DFT results

Calculations on ScF$_2$(H$_2$O)–OSc(OH)$_2$(H$_2$O) in aqueous solution (before the bond indicated by the dash is attacked) with ωB97M-V/SMD//B3LYP-D4 yield a Sc-O WBO (bond to leaving group) of 0.50, an intrinsic atomic orbital (IAO) charge on the Sc center of 1.57 e, a q$_{IAO}$(leaving O) of -0.85 e, an orbital energy of the HOMO of -11.010 eV and a LUMO energy (may be a diffuse state) of 0.459 eV.